r2SCAN run on Zr3Ir2Si3 (Cmcm, no. 63) finished: DOS(E_F) (with SOC) = 0.58 per eV per atom, cohesive energy E_c including the spin-orbit interaction = 6.54 eV atom⁻¹
r2SCAN run on Ca2VPt3Si4 (P-4m2) finished: DOS(E_F) (with SOC) = 0.47 per eV per atom, cohesive energy E_c including the spin-orbit interaction = 5.17 eV atom⁻¹
r2SCAN run on Hf4BC2 (Cmcm, no. 63) finished: DOS(E_F) (with SOC) = 0.42 per eV per atom, cohesive energy E_c including the spin-orbit interaction = 7.31 eV atom⁻¹
r2SCAN run on MgRhIr2 (Imm2, no. 44) finished: DOS(E_F) (with SOC) = 0.49 per eV per atom, cohesive energy E_c including the spin-orbit interaction = 5.22 eV atom⁻¹
r2SCAN run on Hf2Fe5GeB2 (P4/mbm) finished: DOS(E_F) (with SOC) = 0.45 per eV per atom
r2SCAN run on TiIr2Zn (P4/mmm, no. 123) finished: DOS(E_F) (with SOC) = 0.33 per eV per atom, cohesive energy E_c including the spin-orbit interaction = 5.47 eV atom⁻¹
r2SCAN run on HfSe (Pnma, no. 62) finished: DOS(E_F) (with SOC) = 0.28 per eV per atom
r2SCAN run on HfTa3Ni2 (Fmm2, no. 42) finished: DOS(E_F) (with SOC) = 0.93 per eV per atom, cohesive energy E_c including the spin-orbit interaction = 6.54 eV atom⁻¹
r2SCAN run on Nb4RhPt3 (C2/m, no. 12) finished: DOS(E_F) (with SOC) = 0.57 per eV per atom, cohesive energy E_c including the spin-orbit interaction = 6.42 eV atom⁻¹
r2SCAN run on Sr3Al2SbO9 (P-3m1, no. 164) finished: DOS(E_F) (with SOC) = 0.23 per eV per atom
r2SCAN run on MgIr3Si7 (R-3c) finished: DOS(E_F) (with SOC) = 0.28 per eV per atom, cohesive energy E_c including the spin-orbit interaction = 5.38 eV atom⁻¹
r2SCAN+rVV10 run on La6Sb3Te2Se (C2/m) finished: DOS(E_F) (with SOC) = 0.41 per eV per atom
r2SCAN run on ordered Ba2Sn0.5Ge0.5 (C2/c, no. 15) finished: DOS(E_F) (with SOC) = 0.35 per eV per atom
r2SCAN+rVV10 run on K2Au2PuTe4 (C2/m, no. 12) finished: DOS(E_F) (with SOC) = 0.52 per eV per atom
r2SCAN+rVV10 run on Na3Pu3SbSe8 (R-3m, no. 166) finished: DOS(E_F) (with SOC) = 0.65 per eV per atom
r2SCAN+rVV10 run on Sr2CaPd3Bi4 (P-4m2) finished: DOS(E_F) (with SOC) = 0.51 per eV per atom
r2SCAN run on Nb12IrSn3 (Pmmm, no. 47) finished: DOS(E_F) (with SOC) = 0.84 per eV per atom
r2SCAN run on Y5Ir3 (P6_3/mcm, no. 193) finished: DOS(E_F) (with SOC) = 0.57 per eV per atom, cohesive energy E_c including the spin-orbit interaction = 5.71 eV atom⁻¹
r2SCAN run on VAg3Au12 (P4/mmm, no. 123) finished: DOS(E_F) (with SOC) = 0.38 per eV per atom
r2SCAN run on Ta4VW3 (Pmmm, no. 47) finished: DOS(E_F) (with SOC) = 0.76 per eV per atom, cohesive energy E_c including the spin-orbit interaction = 7.27 eV atom⁻¹
r2SCAN run on Pd5AgAu2 (Pbam, no. 55) finished: DOS(E_F) (with SOC) = 0.75 per eV per atom
r2SCAN+rVV10 run on Ba5Cd2Sb5F (Cmcm) finished: DOS(E_F) (with SOC) = 0.05 per eV per atom
r2SCAN run on ScTiCu4Sn2 (P4/mmm, no. 123) finished: DOS(E_F) (with SOC) = 0.37 per eV per atom
r2SCAN+rVV10 run on Co3RhTe8 (C2/m, no. 12) finished: DOS(E_F) (with SOC) = 0.46 per eV per atom